- monoclinic Cu2GeHgSTe3(010) slab in Cm, No. 8: RPBE RPBE-calculated hydrogen adsorption energy ΔE_H* 0.58 eV
- tetragonal WSi2 in I4/mmm, (110) surface: RPBE RPBE-calculated hydrogen adsorption energy ΔE_H* -0.28 eV, OH adsorption energy (RPBE) -0.50 eV, RPBE-calculated ΔE_ads(H) − ΔE_ads(OH) 0.22 eV
- AuCd-type IrMo(100) slab: RPBE RPBE-calculated hydrogen adsorption energy ΔE_H* -0.67 eV, CO adsorption energy (RPBE) -1.766 eV, RPBE-calculated ΔE_ads(H) − ΔE_ads(CO) 1.10 eV
- cubic MgPd6Sb(111) slab in Fm-3m, No. 225, slab: large: RPBE RPBE-calculated hydrogen adsorption energy ΔE_H* -0.50 eV
- tetragonal GeInPt5(112) slab in P4/mmm, No. 123: RPBE RPBE-calculated hydrogen adsorption energy ΔE_H* -0.56 eV, RPBE-calculated sulfur adsorption energy ΔE_S* -1.425 eV, RPBE adsorption energy of H relative to that of S 0.86 eV
- Hf3GeN2 in P63/mmc, (10-10) surface: RPBE RPBE-calculated hydrogen adsorption energy ΔE_H* -0.30 eV, RPBE-calculated nitrogen adsorption energy ΔE_N* -0.84 eV, RPBE adsorption energy of H relative to that of N 0.542 eV
- ScPtGe in Pnma, (101) surface: RPBE RPBE-calculated hydrogen adsorption energy ΔE_H* -0.27 eV, RPBE-calculated sulfur adsorption energy ΔE_S* -1.69 eV, RPBE adsorption energy of H relative to that of S 1.43 eV
- tetragonal Ni2Sc3 in P4/mbm, No. 127, slab: large: RPBE RPBE-calculated hydrogen adsorption energy ΔE_H* -0.84 eV
- zinc-blende aluminum arsenide(110) slab: RPBE RPBE-calculated hydrogen adsorption energy ΔE_H* 0.80 eV
- orthorhombic MoNbW(001) slab in Fmm2, No. 42: RPBE RPBE-calculated hydrogen adsorption energy ΔE_H* -0.73 eV, RPBE-calculated nitrogen adsorption energy ΔE_N* -1.52 eV, RPBE adsorption energy of H relative to that of N 0.795 eV
- orthorhombic Gd2Pt(001) slab in Pnma, No. 62: RPBE RPBE-calculated hydrogen adsorption energy ΔE_H* -0.55 eV
- hexagonal SbSnTi4(11-20) slab in P-6m2, No. 187: RPBE RPBE-calculated hydrogen adsorption energy ΔE_H* -1.03 eV, OH adsorption energy (RPBE) -1.94 eV, RPBE-calculated ΔE_ads(H) − ΔE_ads(OH) 0.90 eV
- monoclinic AgGaSeTe(010) slab in Cc, No. 9: RPBE (remark: relaxed again to a volume 10% larger than its try's) RPBE-calculated hydrogen adsorption energy ΔE_H* 0.75 eV
- tetragonal CaHg5Pd in P4/mmm, No. 123: RPBE (remark: relaxed again to a volume 11% larger than its try's) RPBE-calculated hydrogen adsorption energy ΔE_H* 0.28 eV
- tetragonal AsPt5Zr(001) slab in P4/mmm, No. 123: RPBE RPBE-calculated hydrogen adsorption energy ΔE_H* -0.21 eV, RPBE-calculated oxygen adsorption energy ΔE_O* 1.97 eV, RPBE adsorption energy of H relative to that of O -2.18 eV
- orthorhombic Ba4In3Pd(001) slab in Pmm2, No. 25: RPBE (remark: relaxed again to a c axis 7% longer than its try's) RPBE-calculated hydrogen adsorption energy ΔE_H* -0.29 eV